Calculated properties

At the r2SCAN+rVV10 level, copper incorporated on the aluminum sublattice in intermetallic TaCo2Al [#225] (1 out of 8) shows a substitutional energy of 1.94 eV.
According to HSE, a neutral Rh-on-Bi antisite in RhBiS2 [R-3m] (28-atom cell) has a DOS near E_F (about ±0.4 eV) of 0.025 states/eV per atom.
At the HSE level, Sb substituting for Ir in IrAl3 [P63/mmc] (5.56% Sb) shows a DOS near E_F (about ±0.4 eV) of 0.192 states/eV per atom.
According to HSE, the intermetallic MgPt5Ag2 (100) surface [#139] (9.8 Å thick film) has a calculated E_g of 0.00 eV.
According to SevenNet-0 (machine-learned potential), the (001) surface of Ti3MoPt [Cmcm] (6.6 Å film) has a surface energy γ of 1.88 J m⁻².
At the GGA-PBEsol level, RbK2I3 [P-3m1] shows a directional harmonic mean hole mass ⟨1/m_h*⟩⁻¹ of 1.009 m₀, a VRH shear modulus G of 5.82 GPa, a Young's modulus (Voigt–Reuss–Hill average) of 14.98 GPa, an elastic stiffness c11 of 19.15 GPa and an elastic stiffness c12 of 6.46 GPa.
According to MACE-MPA-0 (machine-learned potential), Ba4BrSbTe2 [#139] (remark: without LO-TO splitting) has a top zone-centre optical mode of 115 1/cm.
According to HSE, the (100) surface of LiAgSO4 [I-4] (12.7 Å film) has a surface energy γ of 0.28 J m⁻².